Simulation summary

Compound; Symmetry; Case; Functional; Nearest-neighbor distance averaged over all atoms [Å]; Mean bond length between the Y site and its 14 nearest neighbours [Å]
YGa2; P63/mmc; on the lattice of CaGa2; DFT-PBEsol; 2.747; 3.196